Calculated properties

## Ta4CoSi in P4/mcc, (101) surface, 3.9 Å film
DFT (r2SCAN) results
average nearest-neighbor distance: 2.503 Å
film thickness measured between the outermost atomic centers: 2.878 Å
minimum atomic pair distance r<sub>min</sub>: 2.291 Å

## TaAu<sub>5</sub> in C2/m, (110) surface, 11.1 Å thin film
DFT (r2SCAN) results
average nearest-neighbor distance: 2.736 Å
film thickness measured between the outermost atomic centers: 10.19 Å
minimum atomic pair distance r<sub>min</sub>: 2.649 Å

## MgScZr, (100) film, about 8 Å thick, with Cd for the outermost Mg
DFT-PBEsol results
average nearest-neighbor distance: 3.018 Å
thickness t measured between outermost atomic centres: 6.368 Å
separation between a replacement atom and the closest atom in the rest of the thin film: 3.081 Å

## FeCu<sub>2</sub>Al<sub>4</sub> in R-3m, (0001) surface, 13.2 Å thin film
DFT (r2SCAN) results
average nearest-neighbor distance: 2.471 Å
film thickness measured between the outermost atomic centers: 11.51 Å
minimum atomic pair distance r<sub>min</sub>: 2.464 Å

## NiAs-type barium oxide, (11-20) surface, 7.5 Å thin film
hybrid DFT (HSE06) results
average nearest-neighbor distance: 2.538 Å
film thickness measured between the outermost atomic centers: 5.978 Å
minimum atomic pair distance r<sub>min</sub>: 2.536 Å

## Mg<sub>2</sub>CdS<sub>3</sub> in Fdd2, (010) surface, 12.1 Å thin film
hybrid DFT (HSE06) results
average nearest-neighbor distance: 2.425 Å
film thickness measured between the outermost atomic centers: 10.31 Å
minimum atomic pair distance r<sub>min</sub>: 2.360 Å

## La2AgSi, (010) film, about 9 Å thick (on the ordered crystal's own axes), with Cu for the outermost Ag
DFT-PBEsol results
average nearest-neighbor distance: 2.778 Å
thickness t measured between outermost atomic centres: 6.533 Å
separation between a replacement atom and the closest atom in the rest of the thin film: 2.463 Å

## Hg<sub>3</sub>SSe<sub>2</sub> in Cmc2<sub>1</sub>, (100) surface, 19.2 Å thin film
DFT (r2SCAN) results
average nearest-neighbor distance: 2.586 Å
film thickness measured between the outermost atomic centers: 17.57 Å
minimum atomic pair distance r<sub>min</sub>: 2.523 Å

## CaY<sub>2</sub>As<sub>2</sub> in P4/mbm, (101) surface, 10.5 Å thin film
DFT (r2SCAN) results
average nearest-neighbor distance: 2.824 Å
film thickness measured between the outermost atomic centers: 9.682 Å
minimum atomic pair distance r<sub>min</sub>: 2.714 Å

## D03 Ta<sub>3</sub>W, (110) surface, 4.6 Å thin film
DFT (r2SCAN) results
average nearest-neighbor distance: 2.650 Å
film thickness measured between the outermost atomic centers: 2.308 Å
minimum atomic pair distance r<sub>min</sub>: 2.622 Å

## Ru<sub>5</sub>Co<sub>2</sub> in R-3m, (11-20) surface, 5.3 Å thin film
DFT-PBEsol results
average nearest-neighbor distance: 2.450 Å
film thickness measured between the outermost atomic centers: 3.720 Å
minimum atomic pair distance r<sub>min</sub>: 2.335 Å

## TaGe in P213, (001) surface, 12.7 Å film
DFT (r2SCAN) results
average nearest-neighbor distance: 2.619 Å
film thickness measured between the outermost atomic centers: 11.40 Å
minimum atomic pair distance r<sub>min</sub>: 2.589 Å